Simulation summary

Task: estimate the DFT-r2SCAN result for Y₂FeRu₃As₂P₂ (C2, no. 5).
Answer: Ru–neighbour distance averaged over the 4 closest atoms 2.365 angstrom and Fe–neighbour distance averaged over the 4 closest atoms 2.294 angstrom

Task: estimate the DFT-r2SCAN result for Zr₄Ru₃PtGe₄ (Pm, no. 6).
Answer: Ru–neighbour distance averaged over the 4 closest atoms 2.502 angstrom and Pt–neighbour distance averaged over the 4 closest atoms 2.566 angstrom